Simulation summary

r2SCAN predicts that the (101) surface of MgGa2Te4 (I-4) has a surface energy of 0.43 J m⁻². r2SCAN+rVV10 gives the (110) surface of Ca2LaGeN (P4/mmm) (another cut) a surface energy of 1.57 J m⁻². r2SCAN predicts that the (101) surface of MnGa2F6 (Pnma) has a surface energy of 0.38 J m⁻². r2SCAN gives CoGa₂Al₆(0001) surface (P6̄2m, hexagonal) (NM calculation) a surface energy of 0.92 J m⁻². r2SCAN+rVV10 predicts that TlCu₂Te₃(0 0 1) surface (Cc, monoclinic) has a surface energy of 0.50 J m⁻². r2SCAN+rVV10 predicts that hR24-tungsten triboride(112̄3) surface has a surface energy of 3.32 J m⁻². r2SCAN gives IrGa₃(0 0 1) surface (P4₂/n, tetragonal) (remark: perhaps lowered by a distortion) a surface energy of 1.13 J m⁻². r2SCAN+rVV10 predicts that Hg₂ZnTe₃(1 0 1) surface (Cc, monoclinic) has a surface energy of 0.31 J m⁻². r2SCAN+rVV10 predicts that La₃Ni₄Al₇(1 0 1̄) surface (C2/m, monoclinic) (alternate slab termination, spin-restricted) has a surface energy of 1.38 J m⁻². r2SCAN predicts that the (113) surface of ScPd5Sb (P4/mmm) has a surface energy of 1.39 J m⁻². r2SCAN gives the (221) surface of CaPd4Ge2 (P42/mnm) a surface energy of 1.22 J m⁻². r2SCAN predicts that Fe₇Ga₃(5 1 0) surface (C2/m, monoclinic) has a surface energy of 1.79 J m⁻². r2SCAN+rVV10 gives the (131) surface of RbNd2CuS4 (Cmcm) a surface energy of 0.70 J m⁻². r2SCAN predicts that the (321) surface of TcSi (P213) has a surface energy of 2.65 J m⁻². r2SCAN+rVV10 gives half-Heusler ZrNiPb(1 1 1) surface (NM calculation) a surface energy of 1.94 J m⁻². r2SCAN+rVV10 predicts that MnAlCl₆(1 1 0) surface (C2, monoclinic) has a surface energy of 0.23 J m⁻². r2SCAN predicts that ScIn₃Al₈Sb₁₂(1 0 0) surface (P1, triclinic) has a surface energy of 0.65 J m⁻². r2SCAN predicts that Gd₃Zn₁₁(1 0 3) surface (Immm, orthorhombic) has a surface energy of 1.29 J m⁻². r2SCAN+rVV10 gives Cu₂BeSnTe₄(1 0 2) surface (I4̄2m, tetragonal) a surface energy of 0.54 J m⁻². r2SCAN+rVV10 predicts that Gd₃AlO₆(1 1 0) surface (Cmc2₁, orthorhombic) has a surface energy of 1.27 J m⁻². r2SCAN gives the (221) surface of Sr2ZnGe2O7 (P-421m) a surface energy of 1.05 J m⁻². r2SCAN gives BeZnGe₂As₄(1 0 1) surface (I4̄, tetragonal) a surface energy of 0.81 J m⁻². r2SCAN gives Bi₃NbO₇(0 1 1) surface (C222₁, orthorhombic) a surface energy of 0.58 J m⁻². PBEsol predicts that the (101) surface of La4Ir (I41/amd) has a surface energy of 0.70 J m⁻². r2SCAN gives the (110) surface of Pd5GaAl2 (Cmmm) a surface energy of 1.56 J m⁻². r2SCAN+rVV10 gives the (210) surface of Zn2SnGeN4 (Pc) (remark: may be polar) a surface energy of 1.92 J m⁻². r2SCAN predicts that ScMg₃(1 1 1) surface (Pm3̄m, cubic) has a surface energy of 0.92 J m⁻². r2SCAN gives Nb₄ZnSi(2 0 1) surface (P4/mcc, tetragonal) a surface energy of 2.51 J m⁻². r2SCAN+rVV10 predicts that Pb₇Sn₈NbTe₁₆(1 1 1̄) surface (Cm, monoclinic) has a surface energy of 0.36 J m⁻². r2SCAN gives HfZr₃(101̄3) surface (P6₃/mmc, hexagonal) a surface energy of 1.94 J m⁻². r2SCAN predicts that the (111) surface of Ag26CrF27 (Fm-3m) has a surface energy of 0.33 J m⁻². r2SCAN+rVV10 gives NiAuBi₂(011̄1) surface (P3̄m1, trigonal) (NM calculation) a surface energy of 0.89 J m⁻².